Simulation summary

compound  system  theory  remark  (+1/0) charge transition level above the VBM at -1.5% hydrostatic volume change [eV]  defect level E(+1/0) − E_v, (001) biaxial strain of -2% [eV]  (+1/0) charge transition level above the VBM at -1% strain under uniaxial stress along [100], most favorable defect orientation [eV]
4H-silicon carbide  F_C–V_C center, minimum-energy configuration at every charge state  HSE06 hybrid DFT  its two charges lie on unlike sites or axes; a charge isn't stable at this strain; not checked against measurements  2.241  2.549  2.336